DFT results

According to r2SCAN meta-GGA, the (101) surface of TmRhGe (Pnma) has a vacuum work function of 3.16 eV.